DLPNO-CCSD(T)/CBS//B3LYP-D4 plus ωB97M-V/SMD solvation gives Si(CH₃)₃–OSiH₃ + HF₂⁻(aq) (Si–O cleavage, low-k SiCOH cluster model) (3 further explicit waters, etchant at 1 mol/L, associative path) (remark: this method missed its lab check) a ΔG‡(25 °C, largest rise from reactants or any earlier minimum) of 87.7 kJ mol⁻¹ and a log10 k (Eyring, per bond, k in s⁻¹, 25 °C, 1 M etchant) of -2.6.

r2SCAN+rVV10 predicts that the reaction C3H7Cl2OSi* + H2O → C3H8Cl2OSi + OH* at a full inhibitor layer of trichloro(propyl)silane (bound by Si(nPr)Cl3 + H* → SiC3H7Cl2* + HCl; 2.5 per nm²) on non-crystalline HfO₂ with 6.7 surface OH groups per square nanometer (1.19 nm² cell) (remark: this method missed its lab check on layers' densities and losses; one patch of a glass that a learned potential made) has an energy barrier with respect to the adsorbed state of 1.06 eV, an apparent activation energy relative to the separated reactants of 0.24 eV, an energy of the adsorbed products relative to the separated reactants of 0.10 eV, a reaction energy between isolated reactants and isolated products of 0.94 eV and a desorption energy of the gaseous by-product of 0.83 eV.

scalar-relativistic MP2 gives an isolated pair of neutral Kr and Rb atoms (lowest electronic state found, relative to the separate atoms) (remark: not checked against measurements) an E_int at R = 3.5 Å of 0.081 eV and an E_int at R = 3.75 Å of 0.047 eV.

HSE06 hybrid DFT predicts that V_O in the a-HfO₂/W(110) stack (two W(110) electrodes, O excess of 6.2 nm⁻²) (1.5 Å from the electrode's outer plane at interface 1, at a site bonded to 1 Hf + 2 W, 8.8×10¹³ per cm²) (remark: one site in one model; not checked against measurements) has a formation energy with the electron reservoir at the electrode Fermi level and O₂ molecules as the atomic reservoir of 4.03 eV, a reaction energy for O scavenging from this site by the electrode, interstitial incorporation in its interior (negative = exothermic) of 4.61 eV and an energy to move O from this site to the nearer interface (negative if favorable) of 0.28 eV.

r2SCAN meta-GGA predicts that a Zn atom (neighbours O at 1.88, 1.99, 2.05 and 2.10 Å; nearest metal Ga at 2.92 Å; 3.76 Å from the defect) at interstitial H (charge +1; as a hydroxyl; nearest metals Ga at 2.4 Å, Ga at 2.4 Å, Ga at 2.7 Å, Ga at 2.8 Å and Ga at 3.2 Å) in amorphous In-Ga-Zn-O (In:Ga:Zn = 1:2:1) (remark: not checked against measurements; a learned potential made the glass; includes a lasting rearrangement of the glass; without the cell's charged background, about 0.2 eV higher per unit of positive charge; with the core hole its sign may differ) has an initial-state Zn 1s binding energy relative to the average for zinc in the defect-free film of 0.23 eV and an initial-state zinc 1s core-electron binding energy minus that of the same atom without the defect of 0.42 eV.

HSE06 on r2SCAN geometries gives an O atom (bonded to 1 In, 2 Ga and 1 Zn at 1.84 to 2.35 Å) in amorphous InGaZnO4 of low density (4.75 g/cm³) (defect-free, quenched sample 6) (remark: such values missed their lab check; a learned potential made the glass) a ¹⁷O QCC (C_Q) of -3.67 MHz.

transition-state theory with Eckart tunneling on CCSD(T)//ωB97X-D3(BJ) gives the protolytic elimination of HF from TiF₄ + N₂H₄ to form Ti(NH₂NH)F₃ in the gas phase (remark: the same calculation in ωB97M-V missed its lab check on rates; its basis overbinds saddles with such heavy atoms, so the barrier is probably too low) a log10 of the bimolecular rate constant in cm³/(molecule·s) at 100 °C (high-pressure limit) of -17.8, a log10 of the bimolecular rate constant in cm³/(molecule·s) at 200 °C (high-pressure limit) of -17.0, a log10 of the bimolecular rate constant in cm³/(molecule·s) at 300 °C (high-pressure limit) of -16.4 and a log10 of the bimolecular rate constant in cm³/(molecule·s) at 400 °C (high-pressure limit) of -15.9.

rev-vdW-DF2//r2SCAN+rVV10 predicts that the reaction O-H* + Ru(dmbd)(CO)3 → O-Ru(CO)3(dmbd·H)* (Ru(dmbd)(CO)3 = tricarbonyl(2,3-dimethylbutadiene)ruthenium) at a full inhibitor layer of butylphosphonic acid (bound by BuPO3H2 + OH* → PC4H10O3* + H2O; 3.4 per nm²), less one molecule per cell, on non-crystalline SiO₂ with 4.1 surface OH groups per square nanometer (1.45 nm² cell) (remark: not checked against measurements; one patch of a glass that a learned potential made; the slab has a lower form) has an energy of the adsorbed products relative to the separated reactants of 0.48 eV.

r2SCAN+rVV10 predicts that a full inhibitor layer of aniline (bound by aniline + OH* → C6H6N* + H2O) on hydroxylated w-ZnO(0001) with 5.6 bridging OH nm⁻² (1.44 nm² cell, 4.9 molecules per nm²) (remark: the full layer is unfavourable at 200 °C and 100 Pa) has an energy of the highest occupied electronic state of the slab with respect to the vacuum level of -4.46 eV and a lowest unoccupied level of the slab relative to vacuum of -3.99 eV.

harmonic transition-state theory on optB88-vdW//rev-vdW-DF2 predicts that HCN* → CH* + N* on Si-terminated TiSi(210) (b < c < a) (remark: the same calculation in rev-vdW-DF2 missed its lab check on barriers) has a log10 k_fwd (s⁻¹) at 200 °C of 4.4, a log10 k_fwd (s⁻¹) at 300 °C of 5.9, a log10 k_fwd (s⁻¹) at 400 °C of 7.0, a log10 of the reverse rate constant in s⁻¹ at 300 °C, per site at unit coverages of -0.5 and a log10 γ at 300 °C, γ = reaction probability per gas-surface collision of 0.0.

HSE06 (partly with r2SCAN force constants) + T-matrix and Boltzmann transport predicts that Ag_In in bixbyite indium oxide (Ia3̄, #206) (C2-symmetric In site, neutral, 1e20 defects/cm³) (remark: the same calculation in r2SCAN missed its lab check; the change in the bonds probably reaches beyond the atoms calculated) has a mean phonon-defect scattering rate τ⁻¹ at 0.5 THz from the force-constant perturbation V_K alone of 0.012 ns⁻¹, a mean phonon-defect scattering rate τ⁻¹ at 1 THz from the force-constant perturbation V_K alone of 0.18 ns⁻¹, a mean phonon-defect scattering rate τ⁻¹ at 1.5 THz from the force-constant perturbation V_K alone of 0.89 ns⁻¹, a mean phonon-defect scattering rate τ⁻¹ at 2 THz from the force-constant perturbation V_K alone of 3.1 ns⁻¹, a mean phonon-defect scattering rate τ⁻¹ at 3 THz from the force-constant perturbation V_K alone of 17 ns⁻¹ and a mean phonon-defect scattering rate τ⁻¹ at 4 THz from the force-constant perturbation V_K alone of 31 ns⁻¹.

transition-state theory on r2SCAN+rVV10 predicts that the reaction CH3* → CH2* + H* (decomposition of an adsorbed fragment; the group's H moves to a surface C atom that is two bonds from its site) at two neighbouring atoms of a step's edge (C-CH3 and bare C) on otherwise H-covered 4H-SiC(0001) with bilayer steps (2.62 nm² cell) (remark: this method missed its lab check on barriers) has a log k (base 10, s⁻¹), 1100 °C of 8.3, a log k (base 10, s⁻¹), 1350 °C of 9.0 and a log k (base 10, s⁻¹), 1600 °C of 9.6.

RPBE + transition-state theory with a kT/h prefactor gives a regular Ge-Ge bond near the interface of nitrided GeO2 on Ge(001) (1.1 Å into the Ge from interface 2, total charge 0, reaction: among the atoms of Ge-Ge + H2O, a step that breaks Ge-Ge and O-H and forms Ge-H and Ge-H) (remark: one path at one site in one model; a more direct path may be much lower; not checked against measurements) a log10 of the zero-point-energy-corrected forward reaction frequency in Hz (s⁻¹) at 125 °C of -10.5, a log10 of the zero-point-energy-corrected forward reaction frequency in Hz (s⁻¹) at 400 °C of -0.7, a decadic logarithm of the ZPVE-corrected rate constant of the reverse reaction in s⁻¹ at 125 °C of 0.1 and a decadic logarithm of the ZPVE-corrected rate constant of the reverse reaction in s⁻¹ at 400 °C of 5.6.

r2SCAN+rVV10 predicts that the etch step *WO2Cl + *Cl → WO2Cl2(g) (the W is an adatom, and takes Cl from the terrace) on (110) surface of tungsten carrying 0.9 Cl per nm² on the terrace (1.13 nm² cell) has a zero-point correction to the activation barrier (from an intermediate) of -0.02 eV and a zero-point vibrational energy correction to the reaction energy, final state the separated products of -0.02 eV.

rev-vdW-DF2//r2SCAN+rVV10 gives the reaction Ru(tmm)(CO)3 → Ru(tmm)(CO)2* + CO* (Ru(tmm)(CO)3 = tricarbonyl(trimethylenemethane)ruthenium) on bare Ir(111) slab (1.02 nm² cell) (remark: not checked against measurements) a ΔE, separated reactants → adsorbed products, annealed surface of -3.61 eV.

DD-RSH-CAM gives interstitial Ta in ScAl7N8 (Cm) (an ordered alloy) (remark: a lower state may be missing; this method missed its lab check) a most positive stable charge state of 5 e and a minimum stable charge state of -2 e.

r2SCAN meta-GGA gives W_Al in cubic scandium trialuminide (Pm3̄m, #221) (remark: not checked against measurements) a solution energy of W relative to bulk W and bulk Al of 1.32 eV.

HSE06 + Boltzmann transport with a constant relaxation time gives cubic LiRh₂Ge (Fm3̄m, #225) (r2SCAN structure) (remark: the same calculation in r2SCAN missed its lab check on Hall coefficients for a constant mean free path) an ordinary Hall coefficient for ω_cτ ≪ 1 at 295 K (R_H < 0 for electrons) of 2.44 ×10⁻¹⁰ m³/C.

r2SCAN+rVV10 gives the reaction Mo(C6H6)2 → Mo(C6H6)* + C6H6 on non-crystalline Ta₂O₅ with 4.7 surface OH groups per square nanometer (1.27 nm² cell) (remark: this method missed its lab check on barriers; a lower path may exist; a structure isn't fully relaxed; one patch of a glass that a learned potential made; the products lie above the transition state; the slab has a lower form) an energy barrier with respect to the adsorbed state of 1.83 eV and an apparent activation energy relative to the separated reactants of 0.63 eV.

PBEsol on r2SCAN geometries gives Mo_Ir in a-Ir₄₅Ta₅₅ (mean over sites) (remark: not checked against measurements; a learned potential made the glass; only 2 sites gave a value) an E_f of the substitutional defect relative to bulk Mo and bulk Ir of 1.08 eV.

r2SCAN meta-GGA predicts that a Ga atom (with a share of the trapped electrons; neighbours O at 1.96, 1.97 and 1.99 Å; nearest metal Zn at 2.54 Å; 1.52 Å from the defect) at an O vacancy (charge 0; the missing O was bonded to 1 In, 1 Ga and 1 Zn; nearest metals Ga at 1.5 Å, Zn at 1.7 Å, In at 2.4 Å, Zn at 3.2 Å and In at 3.7 Å) in amorphous In-Ga-Zn-O (In:Ga:Zn = 5:1:6) (remark: a learned potential made the glass) has a change in s-orbital occupation in the atomic sphere relative to the same atom in the defect-free structure of 0.14.

PBE0-D3(BJ)//ωB97X-D3(BJ) predicts that the gas-phase dissociative ionization e⁻ + CF3OCHF2 → CHF2O⁺ (rearranged) + CF3 + 2 e⁻ (parent molecule: difluoromethyl trifluoromethyl ether) has a 0 K thermochemical threshold energy of 11.61 eV.

r2SCAN+rVV10 predicts that the reaction [C5H7O2]* + Hf(NMe2)4 → NMe2* + [C5H7O2]Hf(NMe2)3* (Hf(NMe2)4 = tetrakis(dimethylamido)hafnium) at a full inhibitor layer of acetylacetone (enol) (bound by Hacac + OH* → C5H7O2* + H2O; 3.6 per nm²) on non-crystalline Al₂O₃ with 7.2 surface OH groups per square nanometer (1.11 nm² cell) (remark: not checked against measurements; one patch of a glass that a learned potential made; the slab has a lower form) has an energy of the adsorbed products relative to the separated reactants of 0.18 eV.

PBE0-D3(BJ)//ωB97X-D3(BJ) gives the OH⁻ + BCl(OH) fragmentation channel in DEA to gaseous BCl(OH)₂ (remark: not checked against measurements) a 0 K thermochemical threshold energy of 4.54 eV.

PBE0-D3(BJ) on r2SCAN+rVV10 geometries predicts that the reaction Si-C + H2 → Si-H + H-C of one molecule with one Si-C bond in hydrogenated amorphous SiC with 42 atomic percent hydrogen (simulated as Si₄₀C₄₄H₆₀) (at one 2.1 Å bond picked for a low product, with the attacked Si bonded to 4 C, and the leaving C to 4 Si at angles of 98°, 109° and 128° to the bond) (remark: the same calculation in r2SCAN+rVV10 missed its lab check on reaction energies; the glass is a bond-switching model) has an overall reaction energy from the free gas molecule and guest-free glass to the product (negative if downhill) of -0.91 eV.

harmonic transition-state theory on rev-vdW-DF2 gives cyclo[C(CH₂CH₃)(SiI)CHCHCHCH]* → EtCp* + SiI* on Si-terminated NiSi₂(111) (remark: this method missed its lab check on barriers) a log10 k_fwd (s⁻¹) at 200 °C of 6.6, a log10 k_fwd (s⁻¹) at 300 °C of 7.9, a log10 k_fwd (s⁻¹) at 400 °C of 8.8 and a log10 of the reverse rate constant in s⁻¹ at 300 °C, per site at unit coverages of 7.2.

r2SCAN molecular dynamics predicts that the recoil ejection of Cl from the surface of bare buckled-dimer Si(100)-p(2×2) + Cl (13.5 nm⁻²) (kick along the outward normal to the Cl atom, which has 1 Cl-Si bond to the surface and is outermost, 1.18 nm² cell at 0 K, one trajectory after a recoil of 5.748 eV) has a magnetic moment from the spin density inside the Cl's atomic spheres at a simulation time of 9.63 fs of 0.00 μB, a magnetic moment from the spin density inside the Cl's atomic spheres at a simulation time of 21.14 fs of 0.00 μB, a magnetic moment from the spin density inside the Cl's atomic spheres at a simulation time of 35.3 fs of 0.00 μB, a magnetic moment from the spin density inside the Cl's atomic spheres at a simulation time of 50.11 fs of 0.00 μB, a magnetic moment from the spin density inside the Cl's atomic spheres at a simulation time of 72.48 fs of 0.47 μB and a magnetic moment from the spin density inside the Cl's atomic spheres at a simulation time of 104.28 fs of 0.54 μB.

r2SCAN+rVV10 gives monolayer MoS2 on a polar monolayer of CuInP2Se6 (2×2 on 1×1 cells, the polar layer strained to fit, the polar layer's dipole towards MoS2, which lies on its side with the Cu) (remark: not checked against measurements) an interlayer binding energy per unit area of 17.97 meV Å⁻², a d_int (distance between the layers' facing atomic planes) of 3.350 Å, a V(top vacuum) − V(bottom vacuum) of 0.287 V and a polar-layer-to-MoS₂ electron transfer per unit area of 3.41 ×10¹² cm⁻².

r2SCAN meta-GGA gives an O atom (bonded to 4 Zn; 3.58 Å from the defect) at interstitial H (charge -1; as H on metal; nearest metals Zn at 1.7 Å, Zn at 1.7 Å, In at 2.6 Å, Zn at 2.8 Å and Zn at 3.0 Å) in a-In-Zn-O (cation ratio In:Zn = 1:3) (remark: such values missed their lab check; a learned potential made the glass; usually not the lowest form at this charge; includes a lasting rearrangement of the glass) a ¹⁷O QCC (C_Q) of 2.16 MHz and a η_Q of 0.69.

r2SCAN+rVV10 predicts that TiCp(NMe2)3 adsorbed on bare Cu(111) (coverage 0.67 per nm², intact) has a total Bader charge summed over the adsorbate atoms, net of nuclear charge of 0.02 e and a work function change upon adsorption of -0.88 eV.

ωB97M-V//ωB97X-D3(BJ) predicts that cleavage of the AlH–I bond in gas-phase AlHI (remark: not checked against measurements) has a BDE at 0 K of 1.99 eV.

LAK gives an O vacancy in a stack of amorphous HfO2 between Ti3AlC(001) electrodes (9.2 Å from the electrode's outer plane at interface 1, in the amorphous HfO2, at a site bonded to 4 Hf, 7.2×10¹³ per cm²) (remark: one site in one model; not checked against measurements) a formation energy with the electron reservoir at the electrode Fermi level and O₂ molecules as the atomic reservoir of 6.60 eV, a reaction energy for O scavenging from this site by the electrode, interstitial incorporation in its interior (negative = exothermic) of 2.53 eV, an O scavenging energy, site to pre-existing electrode C vacancy (negative if favorable) of 1.14 eV and an energy to move O from this site to the nearer interface (negative if favorable) of 1.89 eV.